First-principles data

formula	space group	theory	D(E) averaged from about 0.2 eV below to about 0.2 eV above EF [states/eV per atom]	DOS spin polarization near EF [%]	max. atomic spin moment ms [Bohr magnetons]
MgLa2CrO6	R-3	PBEsol	0.524	100	1.862